| compound | space group | theory | remark | enthalpy of formation [eV atom⁻¹] |
|---|---|---|---|---|
| Sr4MgZn3 | I4/mmm | r²SCAN | - | -0.1 |
| tetragonal Ag2 Ca1 O4 | I41/a | LAK | doubtful: it includes the strain energy of another functional's geometry | -1.2 |
| rhombohedral Lu6MoO12 | R-3 | rSCAN | doubtful: it includes the strain energy of another functional's geometry | -3.6 |
| HfMnSb | P4/nmm | PBEsol | - | -0.3 |